Computed values

DFT-PBEsol gives VTi3C2N2 (P4/mmm) (remark: without LO-TO splitting) a top optical phonon of 655 cm⁻¹.